Simulation summary

formula; space group; case; theory; remark; result
3C-SiC; F-43m; Ir on the Si site; DD-RSH-CAM; "spin-orbit coupling matters here, and is left out; less sure for a partly filled d or f shell; a charge may not be stable"; "ε(0/-) − Ev 2.39 eV; Ec − ε(0/-) 0.05 eV"
quartz (SiO2); P3_221; Si vacancy, net spin 0 μB at charge 0 and 1 μB at charge -1, in a metastable form at charge -1; HISS; "one charge is never the lowest (negative U); this method missed its lab check"; "ε(0/-) − Ev 5.05 eV; Ec − ε(0/-) 3.93 eV"
tin atom replacing oxygen in a free-standing SnO monolayer; -; -; rev-vdW-DF2; "the same atoms are lower as another defect; an unsure charge correction; such values missed their lab check"; "ε(2+/+) − Ev -0.19 eV; Ec − ε(2+/+) 3.24 eV; position of the +2/+1 defect transition level relative to E_vac -5.77 eV"
vacancy on an inner site of N in free-standing monolayer WSi2N4; -; -; r2SCAN+rVV10; such values missed their lab check; "ε(+/0) − Ev 0.62 eV; Ec − ε(+/0) 1.62 eV; position of the +1/0 defect transition level relative to E_vac -4.60 eV; ε(0/-) − Ev 1.53 eV; Ec − ε(0/-) 0.71 eV; position of the 0/-1 defect transition level relative to E_vac -3.69 eV"